Computed values

## nitrogen at a Σ3 (112)[1-10] symmetrical tilt grain boundary in face-centered cubic iridium, interstitially segregated, 2.76 solute atoms per square nanometre
PBEsol + Landauer transport results
remark: the same calculation in r2SCAN missed its lab check on pure metals' clean boundaries; the solute changed the boundary's structure; may not be converged
RA_doped − RA_clean: -0.041 fΩ m²
resistance–area product (RA): 0.521 fΩ m²
mean electron reflectance: 51.1 %
area-normalized Landauer conductance: 0.9804 ×10¹⁵ S/m²

## fcc Cu Σ13 (320)[001] symmetric tilt GB with Ru at the boundary, on Cu sites, solute coverage 1.45 atoms/nm²
PBEsol + Landauer transport results
remark: the same calculation in r2SCAN missed its lab check on pure metals' clean boundaries; what a magnetic solute adds depends strongly on the functional; the functionals differ on the solute's moment; may not be converged; its magnetic state is unsure
RA_doped − RA_clean: 0.179 fΩ m²
resistance–area product (RA): 0.295 fΩ m²
mean electron reflectance: 25.6 %
area-normalized Landauer conductance: 0.8681 ×10¹⁵ S/m²

## Mo solute at the Σ5 (210)[001] STGB in bcc W, on W sites, solute coverage 1.11 atoms/nm²
PBEsol + Landauer transport results
remark: the same calculation in r2SCAN missed its lab check on pure metals' clean boundaries; may not be converged
RA_doped − RA_clean: 0 fΩ m²
resistance–area product (RA): 1.33 fΩ m²
mean electron reflectance: 55.5 %
area-normalized Landauer conductance: 0.4164 ×10¹⁵ S/m²